According to ωB97X-D3(BJ), gaseous Cu(nacnac)(CNMe)⁻ (doublet, anion of: (N,N'-dimethyl-2,4-pentanediiminato)(methyl isocyanide)copper) (remark: the ion is at best metastable) has a charge on the Cu atom from Hirshfeld population analysis (HPA) of 0.28 e, a Hirshfeld charge on the N,N'-dimethyl-2,4-pentanediiminato ligand of -0.62 e, a HPA charge on the MeNC ligand of -0.65 e, a Cu Hirshfeld spin population of 0.15, a Hirshfeld spin population on the N,N'-dimethyl-2,4-pentanediiminato ligand of 0.03 and a Hirshfeld spin population on the methyl isocyanide ligand of 0.82.
According to ωB97X-D3(BJ), gaseous Cu(MeCp)2 (name: bis(methylcyclopentadienyl)copper) has a charge on the Cu atom from Hirshfeld population analysis (HPA) of 0.48 e, a least positive Hirshfeld charge on one methylcyclopentadienyl ligand of -0.29 e, a most positive Hirshfeld charge on one methylcyclopentadienyl ligand of -0.18 e, a Cu Hirshfeld spin population of 0.30, a lowest Hirshfeld spin population on one methylcyclopentadienyl ligand of 0.22 and a highest Hirshfeld spin population on one methylcyclopentadienyl ligand of 0.48.